First-principles data

[r2SCAN+rVV10] low-cristobalite SiO2(101) with surface chlorine at an areal density of 4.9 nm⁻², C atom (in C2H6Al; bonded to 3 H and Al; one of 2 alike) of reacted AlMe3 (split into C2H6AlCl (with Cl from the slab, with no bond to the surface) and CH3 (on Si)), coverage 0.61 per nm² (remark: other products may be lower): carbon–hydrogen bond length = 1.09 angstrom, carbon–aluminum bond length = 1.94 angstrom, vertical distance above the highest heavy atom of the adsorbate-free surface = 2.8 angstrom
[r2SCAN on HSE06 geometries] HfO2 (space group Pca21), oxygen vacancy next to yttrium replacing hafnium, charge 0, spin 1/2, on the O site with 3 Hf at a mean 2.10 Å, about C1 symmetry, nucleus: Hf with 6 O at 2.03 to 2.20 Å, with the most spin (remark: the electron may be partly the host's own): net spin within the atom's Voronoi cell = 0.243 electrons
[PBEsol ΔSCF on r2SCAN+rVV10 geometries] clean NiSi(010) (Pnma setting, b the shortest axis), C atom (bonded to 3 H and B, and to Si of the surface) of intact adsorbed BMe3, coverage 0.89 per nm² (remark: not checked against measurements; the thin slab distorts; the surface is metastable, as it has a lower form): core-level C 1s binding-energy shift (relative to C bonded to 3 H and B in gaseous BMe3, after adding the adsorbate-free surface's work function) = -0.79 eV
[binary-encounter-Bethe (BEB) theory on G0W0 levels//ωB97X-D3(BJ)] gaseous TeH(NHtBu), name: (tert-butylamido)hydridotellurium (remark: not checked against measurements): total electron-impact ionization cross section Q_ion(10 eV) = 0.725 Å², total electron-impact ionization cross section Q_ion(12 eV) = 1.76 Å², total electron-impact ionization cross section Q_ion(15 eV) = 4.15 Å², total electron-impact ionization cross section Q_ion(20 eV) = 8.77 Å², total electron-impact ionization cross section Q_ion(30 eV) = 15.1 Å², total electron-impact ionization cross section Q_ion(50 eV) = 19.6 Å²
[TASK] an O vacancy with added F near the interface of SiO2 on Si(001) (model 3), 1.8 Å into the amorphous SiO2 from interface 1 (remark: one site in one model; shallow levels aren't counted; its depth differs with its charge): thermodynamically stable charge state with the Fermi level at the Si valence band maximum = 1 e, q(E_F = E_C), Si = -1 e
[rev-vdW-DF2] the transition state for diffusion of F into the N-terminated ε-TaN(10-11) surface, the most weakly bound atom of an adsorbed layer of 4.8 F atoms/nm² (4 per cell), with the others left on the surface, between its most stable site on the surface and that up to 2.15 Å deep (remark: the saddle leads to a state with a displaced host atom): greatest distance moved by a host atom under the combined influence of the cell's F atoms = 2.81 angstrom, substrate distortion energy E_dist per cell from all fluorine atoms combined = 4.57 eV
[TASK] vacancy on the Ga site near the interface of HfO2 and GaN (0001), 6.1 Å into the GaN from interface 1, the Ga face, (0001), of GaN against HfO2, at a site bonded to 4 N (remark: one site in one model; the same calculation in HSE06 missed its lab check): (0/-1) charge transition level above the VBM of GaN = 0.81 eV
[RPBE ΔSCF on r2SCAN+rVV10 geometries] (111) surface of iridium with 25% of its fcc hollows occupied by oxygen in a 2×2 superstructure, O atom (bonded to C; O-C 1.18 Å; one of 2 alike) of intact adsorbed dicobalt hexacarbonyl tert-butylacetylene, coverage 0.98 per nm² (remark: not checked against measurements; at best metastable, as a reacted form is lower): ΔE_B(O 1s) + Φ(adsorbate-free surface), relative to gaseous Co2(CO)6(HC≡CtBu), O bonded to C = -2.76 eV
[HISS] nitrogen vacancy near the Si2N2O/Si(001) interface, 2.4 Å into the amorphous Si2N2O from interface 1, at a site bonded to 3 Si (remark: one site in one model; one charge is only metastable; the defect moves or rebonds away from this site; the same calculation in HSE06 missed its lab check): defect level (+1/0) above E_V of silicon = 1.91 eV, defect level (+1/-1) above E_V of silicon = 1.50 eV
[RPBE] B at the coincidence interface of Cu(111) with Si-terminated 3C-SiC(111), one solute atom per 0.72 nm², matched at 13:9 surface cells, rotated by 13.9°, SiC strained by -1.4% and -1.4% (remark: the same calculation in r2SCAN missed its lab check; an idealized interface, with no sites tried inside the SiC; the conductor would break within itself first; includes a transfer of charge that parted faces wouldn't have): change in ideal work of separation per segregant atom, Rice-Wang thermodynamic model, segregant on the SiC fracture surface (negative if embrittling) = -1.28 eV
[hybrid DFT (HSE06)] 4H-SiC, beryllium replacing carbon, 4H polytype, charge -1, spin 1/2, on the quasi-cubic site of C, about Cs symmetry, nucleus: Si with 4 C at 1.88 to 1.90 Å, 4.76 Å from the atom with the most spin, mean of 2 alike (remark: rough, as it's sensitive to the k-mesh; the isotropic part lacks core polarization): A_iso(²⁹Si) = -3.22 MHz, axial component b of the ²⁹Si hyperfine tensor (A∥ = a + 2b) = -2.71 MHz
[harmonic transition-state theory on RPBE//rev-vdW-DF2] reaction Al(CH3CH(CH2)CH3)2(acac)* → Al(CH3CH(CH2)CH3)2* + acac* on Al-terminated NiAl(100), acac: acetylacetonate (remark: only an estimate, as no saddle converged): log10 of the rate constant of the forward reaction in s⁻¹ at 200 °C = 5.2, log10 of the rate constant of the forward reaction in s⁻¹ at 300 °C = 6.8, log10 of the rate constant of the forward reaction in s⁻¹ at 400 °C = 7.9, log10 of the reverse rate constant in s⁻¹ at 300 °C, per site at unit coverages = 6.4, log10 γ at 300 °C, γ = reaction probability per gas-surface collision = -5.4
[ωB97M-V/SMD//B3LYP-D4] first intermediate in the aqueous cleavage of the Ge-O bond of Ge(OH)3-OSiH3 (a cluster model of SiGe's oxide) by acid hydrolysis with H3O⁺, 4 further explicit waters, etchant at 1 mol/L, associative path; at this point: adduct: Ge-O Wiberg bond order (bond to the leaving group) = 0.61, intrinsic atomic orbital partial charge on the central germanium atom = 1.74 e, leaving-oxygen IAO charge = -0.98 e
[ωB97M-V//ωB97X-D3(BJ)] the gas-phase ligand exchange NiCl2 + Al(C2H5)3 → Ni(C2H5)Cl + Al(C2H5)2Cl (remark: not checked against measurements): TS enthalpy at 298 K relative to separated reactants (singlet pathway, step 2 of 2) = -89.3 kJ/mol
[PBEsol on HSE06 geometries] wurtzite AlN (space group P63mc), palladium replacing aluminum, charge -2, spin 1/2, about Cs symmetry, nucleus: Pd with 4 N at 2.15 to 2.31 Å, part of the defect and with the most spin (remark: transition-metal guests' couplings missed their lab check; the orbital term is left out, and may be large): isotropic hyperfine constant a_iso of palladium-105 = 40.3 MHz, dipolar ¹⁰⁵Pd hyperfine coupling constant T (A∥ = A_iso + 2T) = -34.0 MHz
[DFT (r2SCAN)] IrSi (space group Pnma), zirconium replacing silicon: partial charge on zirconium from Bader analysis = 1.81 e, local magnetic moment on Zr = 0 μ_B, relaxation volume = 10.2 Å^3, d_min(Zr-Ir) = 2.56 angstrom, d_min(Zr-Si) = 2.89 angstrom
[DFT (r2SCAN)] hexagonal La2O3, palladium interstitial migration, path: the lowest for long-range travel within one plane, charge 0 (remark: a rival form or path lies close; not checked against measurements): migration barrier at a hydrostatic volumetric strain of -1.5% = 0.074 eV, migration barrier at a hydrostatic volumetric strain of +1.5% = 0.168 eV, diffusion barrier at -2% equibiaxial strain in the (001) plane = 0.080 eV, diffusion barrier at +2% equibiaxial strain in the (001) plane = 0.158 eV, diffusion barrier for the most favourable orientation under uniaxial [100] loading, strain +1% = 0.153 eV
[CCSD(T)//ωB97X-D3(BJ)] gas-phase dissociative ionization e⁻ + GeMe3(NCO) → GeMe3 + NCO⁺ + 2 e⁻ (remark: not checked against measurements): thermochemical threshold at 0 K = 16.30 eV
[RPBE] InN (space group P63mc), wurtzite structure, in tension along [10-10], other stresses relaxed: true tensile stress at 1% strain = 1.45 GPa, true tensile stress at 2.5% strain = 3.66 GPa, true tensile stress at 5% strain = 7.29 GPa, true tensile stress at 7.5% strain = 10.8 GPa, true tensile stress at 10% strain = 13.9 GPa, true tensile stress at 12.5% strain = 16.8 GPa
[PBEsol on r2SCAN geometries] NbSi2 (space group P6222), Re migration by the vacancy mechanism, on Nb's site, paired with a vacancy of Nb (remark: not checked against measurements; activation energies built on it missed their lab check): E_m along [001] = 5.30 eV, upper-bound activation energy for migration in three dimensions = 5.43 eV, energy of the highest solute–vacancy exchange transition state above the lowest-energy solute–vacancy pair = 5.30 eV
[r2SCAN+rVV10//rev-vdW-DF2] TaBr adsorbed on the Si-terminated TaSi2(10-12) surface precovered with 15.7 Si atoms/nm², 1.53 nm² cell (remark: the same calculation in rev-vdW-DF2 missed its lab check on clean surfaces; the layer has a lower arrangement that the search missed; the layer is metastable): formation energy referenced to solid Ta and gas-phase HBr and H2 = -2.68 eV
[HSE06-D3(BJ)//r2SCAN+rVV10] bare wurtzite ZnO(10-10), etch step *OH + *OH → *O + H2O(g) (H2O forming from OH and a neighbouring OH; once the site has reacted with 2 HBr), 1.34 nm² cell (remark: the initial surface may have a lower form): computed HOMO–LUMO gap of the thin slab before the step, including surface states = 2.54 eV, energy of the highest occupied state of the initial slab, referenced to vacuum = -6.94 eV, LUMO level of the slab before the etch step (E_vac = 0) = -4.40 eV
[LAK on r2SCAN geometries] amorphous In-Ga-Zn-O (In:Ga:Zn = 2:1:3), nearest metal to an H on metal at an O vacancy holding one H (charge +1) (remark: such values missed their lab check, which had only other elements; a learned potential made the glass; some sites include a lasting rearrangement of the glass): mean magnitude of the ¹¹⁵In quadrupolar coupling constant C_Q over 7 sites where that atom is In = 220 MHz, smallest absolute ¹¹⁵In quadrupole coupling constant C_Q among 7 sites where the atom is In = 102 MHz, largest absolute ¹¹⁵In quadrupole coupling constant C_Q among 7 sites where the atom is In = 414 MHz, 1σ spread in the magnitude of C_Q(¹¹⁵In) across 7 In sites = 100 MHz, site-averaged ¹¹⁵In quadrupolar coupling magnitude abs(C_Q) over 4 sites bonded to 4 O and 1 H = 279 MHz, site-averaged ¹¹⁵In quadrupolar coupling magnitude abs(C_Q) over 3 sites bonded to 5 O and 1 H = 140 MHz
[ωB97M-V//ωB97X-D3(BJ)] gas-phase dissociative electron attachment e⁻ + BMe2(hfac) → BMe2 + hfac⁻, hfac: hexafluoroacetylacetonato (remark: not checked against measurements): thermochemical threshold at 0 K = 1.67 eV